Simulation summary

1. SiH3N(CH3)2 adsorbed on Si-terminated IrSi(011) (axes b < a < c) precovered with 5.1 F per nm², simulation cell of 1.57 nm² in the surface plane: rev-vdW-DF2 (remark: it may split as it lands) shortest bond from adsorbate H to surface Ir 1.73 Å, C-N bond length within the adsorbate 1.46 Å, N-Si bond length within the adsorbate 1.69 Å, longest Si-H bond length within the adsorbate 1.74 Å